Calculated properties

K2CuIn3Se6 (C2/c) was studied in vdW-DF-cx, where its lattice parameter a equals 11.473 Å, its cell parameter along the b axis equals 11.479 Å, its c-axis length equals 21.408 Å and its unit cell parameter beta equals 97.88 deg.